formula, case, method, remark, result
transition state of the gas-phase ligand exchange Ni(acac)2 + Al(CH3)3 → Ni(acac)(CH3) + Al(acac)(CH3)2, "triplet path, step 2 of 2; acac: acetylacetonate", ωB97X-D3(BJ), -, r_Al–O (bond formed during the reaction) 1.88 angstrom; Mayer bond order (MBO) of the Al–O bond created during the reaction 0.53
hydroxylated (0001)-oriented wurtzite ZnO surface with 5.6 × 10¹⁴ bridging OH/cm², "band of the Hf-Cl stretch of Cl bonded to Hf (one mode per cell) at the reacting site after the step O-H* + HfCl4 → O-HfCl3* + HCl, supercell cross-section 1.1 nm²", rev-vdW-DF2, the slab has an unscreened polarization field; the product may have lower forms, average length of the bonds undergoing the stretching vibration 2.362 angstrom